DFT results

aluminum tantalate (C2/m); HSE06 with spin-orbit coupling where it matters, at 300 K; m*_DOS,e (HSE06) 2.49 m_e
Cu₂ZnSiTeSe₃ (Cm), copper-site iron; r2SCAN, against HSE06's band edges; position of the defect's donor level below E_CBM 0.53 eV; energy separation between the deepest defect level and the nearest band edge 0.53 eV
PdAuIn₂ (P3̄m1); RPBE (remark: on (10−10)); areal double-layer capacitance Cdl from DFT-RPBE 20.4 μF/cm²; potential of zero charge (RPBE) -0.93 V
Ti6O (P-31m); r²SCAN; net magnetization 0.00 μB/atom
(011̄2)-oriented V₃Ru₄Si surface (R3̄m); r²SCAN; electron work function 3.68 eV
ScCo₃Si₂ (P6/mmm); r²SCAN; average surface energy of the equilibrium crystal shape 2.35 J/m²; Wulff area fraction of the main facet family 36 %; flatness of the equilibrium crystal shape 1; particle elongation (Gibbs–Wulff construction) 1.08; ECS sphericity 0.96; nanoparticle formation energy (size 5 nm) -0.337 eV atom⁻¹
Li₂Ag₅Cd (Pbam), neutral lithium vacancy; r²SCAN; vacancy-induced change in total magnetic moment 0.00 μ_B
hübnerite (manganese tungstate), (010)-oriented surface; r2SCAN+U+rVV10; E_surf 0.73 J/m²
zinc-blende AlP (F-43m); the study of doping limits (r2SCAN, against HSE06's band edges); n-type doping limit below the conduction band minimum -1.05 eV; EF − EV at the p-type doping limit -0.06 eV; min(n-type doping limit below CBM, p-type doping limit above VBM) -1.05 eV
(210)-oriented rock-salt indium arsenide surface (Fm3̄m); r2SCAN+rVV10; E_surf 0.68 J/m²; vs lab value: InAs (F-43m): surface energy 0.43 J/m² (single crystal, (110) face, indentation)
In₂SbSe (P4/mmm); GGA-PBEsol; mean atomic volume 25.8 Å3/atom
Y₂MnCo₂ (Cmce); r²SCAN; mean atomic volume 19.1 Å3/atom